DFT results

## Mg2ZnO3 (103) surface (Immm)
r2SCAN results
ionization potential: 5.0 eV

## molybdite (MoO3), (100)-oriented surface
r²SCAN+D4 results
ionization potential: 8.9 eV
expt.: MoO3 (Pnma): ionisation energy = 9.5 eV

## CsHgAlTe3 (110) surface (P21/c)
r2SCAN results
ionization potential: 4.7 eV

## MgPd3O6 (Cmmm), (021) surface
r²SCAN+rVV10 results
ionization potential: 6.2 eV

## GdYH2O2 (201) surface (P4/nmm)
r2SCAN results
ionization potential: 5.5 eV

## NiB4O7 (110) surface (F-43m)
r²SCAN+U results
ionization potential: 6.7 eV

## O3-NaCoO2 (10-14) surface (R-3m), treated as non-magnetic
r²SCAN+rVV10 results
ionization potential: 3.7 eV

## MoB2O6 (C2), (100) surface
r2SCAN results
ionization potential: 8.6 eV

## TlPaO3 (Pm-3m), (100) surface
r2SCAN results
ionization potential: 5.5 eV

## CsAgCdTeSe (100) surface (Pnma)
r²SCAN+rVV10 results
ionization potential: 2.8 eV

## InAsS3 (001) surface (Pnma)
r²SCAN+rVV10 results
ionization potential: 6.2 eV

## Mg2WBe3C4 (10-11) surface (P-3m1)
r2SCAN results
ionization potential: 3.6 eV

## Ga2Ti2TaNbO12 (010) surface (Cmm2)
r²SCAN+rVV10 results
ionization potential: 7.7 eV

## TlBiTi2O6 (11-20) surface (R3m)
r2SCAN results
ionization potential: 4.8 eV

## TlPO3 (001) surface (P-421c)
r2SCAN results
ionization potential: 6.2 eV

## Cs2(NO3)I (011) surface (Pnma)
r2SCAN results
ionization potential: 5.7 eV